aqueous species Sb(OH)$_{4}$(H$_{2}$O)$_{2}$⁺, distorted octahedral, S = 0 | B3LYP-D4/C-PCM with no outer waters | O-H bond distance (most positive H) 0.976 Å | ZPVE 271.0 kJ mol⁻¹ | ligancy of Sb 6
[Ru(C$_{2}$F$_{3}$O$_{2}$)(H$_{2}$O)$_{5}$]2+ cation in aqueous media, octahedral, doublet, ligand bound by 1 carboxyl O; ligand, in any protonation state: trifluoroacetate | B3LYP-D4/C-PCM with no outer waters | O-H bond distance (most positive H) 0.974 Å | ZPVE 413.4 kJ mol⁻¹ | ligancy of Ru 6
[NiCl$_{3}$(H$_{2}$O)$_{3}$](aq), doublet state, octahedral geometry | B3LYP-D4/C-PCM with no outer waters (remark: spin-contaminated) | O-H bond distance (most positive H) 0.974 Å | ZPVE 205.5 kJ mol⁻¹ | ligancy of Ni 6
[HfF$_{2}$(OH)$_{2}$(H$_{2}$O)$_{2}$](aq), distorted octahedral, S = 0 | B3LYP-D4/C-PCM with no outer waters | O-H bond distance (most positive H) 0.971 Å | ZPVE 195.5 kJ mol⁻¹ | ligancy of Hf 6
aqueous species Bi(C$_{2}$O$_{4}$)(H$_{2}$O)$_{6}$⁺, square antiprismatic, singlet, ligand bound by 2 carboxyl O; ligand, in any protonation state: oxalate | B3LYP-D4/C-PCM with no outer waters | O-H bond distance (most positive H) 0.972 Å | ZPVE 442.3 kJ mol⁻¹ | ligancy of Bi 8
aqueous [Fe(H3SiO4)(H2O)5]²⁺, octahedral, sextet, ligand bound by 1 O, protonated at O ×3; ligand, in any protonation state: silicate | B3LYP-D4/C-PCM with no outer waters | O-H bond distance (most positive H) 0.973 Å | ZPVE 451.2 kJ mol⁻¹ | ligancy of Fe 6
aqueous [Pd(OH)(H2O)3]⁺, square planar, singlet | B3LYP-D4/C-PCM with no outer waters | O-H bond distance (most positive H) 0.975 Å | ZPVE 235.4 kJ mol⁻¹ | ligancy of Pd 4
aqueous species Co(CN)(H$_{2}$O)$_{5}$⁺, octahedral, quartet, ligand bound by 1 C; ligand, in any protonation state: cyanide | B3LYP-D4/C-PCM with no outer waters | O-H bond distance (most positive H) 0.971 Å | ZPVE 339.1 kJ mol⁻¹ | ligancy of Co 6
[Ba(H$_{2}$O)$_{9}$]2+ cation in aqueous media, capped square antiprismatic, singlet | B3LYP-D4/C-PCM with no outer waters | O-H bond distance (most positive H) 0.970 Å | ZPVE 541.3 kJ mol⁻¹ | harmonic ν$_{s}$(Ba–L) 204 cm-1 | ligancy of Ba 9
aqueous [Al(H2P2O7)(H2O)5]⁺, octahedral, singlet, ligand bound by 1 phosphoryl O, protonated at phosphoryl O ×2; ligand, in any protonation state: pyrophosphate | B3LYP-D4/C-PCM with no outer waters | O-H bond distance (most positive H) 0.973 Å | ZPVE 478.6 kJ mol⁻¹ | ligancy of Al 6
[Cr(H$_{2}$PO$_{4}$)(H$_{2}$O)$_{5}$]2+ cation in aqueous media, octahedral, quartet, ligand bound by 1 phosphoryl O, protonated at phosphoryl O ×2; ligand, in any protonation state: phosphate | B3LYP-D4/C-PCM with no outer waters | O-H bond distance (most positive H) 0.974 Å | ZPVE 439.2 kJ mol⁻¹ | ligancy of Cr 6
Ru(C$_{10}$H$_{12}$N$_{2}$O$_{8}$)(H$_{2}$O)⁻ (aq), octahedral, doublet, ligand bound by 2 amine N and 3 carboxyl O; ligand, in any protonation state: ethylenediaminetetraacetate | B3LYP-D4/C-PCM with no outer waters | O-H bond distance (most positive H) 0.970 Å | ZPVE 697.4 kJ mol⁻¹ | ligancy of Ru 6
[Ru(C$_{4}$H$_{13}$N$_{3}$)(H$_{2}$O)$_{3}$]³⁺ in aqueous solution, octahedral, doublet, ligand bound by 3 amine N; ligand, in any protonation state: diethylenetriamine | B3LYP-D4/C-PCM with no outer waters | O-H bond distance (most positive H) 0.973 Å | ZPVE 711.6 kJ mol⁻¹ | ligancy of Ru 6
[ReO$_{2}$(O$_{2}$)(OH)(H$_{2}$O)](aq), roughly octahedral, singlet, ligand bound by 2 O; ligand, in any protonation state: peroxide | B3LYP-D4/C-PCM with no outer waters | O-H bond distance (most positive H) 0.974 Å | ZPVE 132.2 kJ mol⁻¹ | ligancy of Re 6
aqueous [Ir(NH3)4(H2O)2]⁴⁺, octahedral, doublet | B3LYP-D4/C-PCM with no outer waters | O-H bond distance (most positive H) 0.978 Å | ZPVE 558.5 kJ mol⁻¹ | ligancy of Ir 6
[Hf(C$_{2}$F$_{3}$O$_{2}$)(OH)$_{3}$(H$_{2}$O)$_{2}$](aq), distorted octahedral, singlet, ligand bound by 1 carboxyl O; ligand, in any protonation state: trifluoroacetate | B3LYP-D4/C-PCM with no outer waters | O-H bond distance (most positive H) 0.971 Å | ZPVE 294.3 kJ mol⁻¹ | ligancy of Hf 6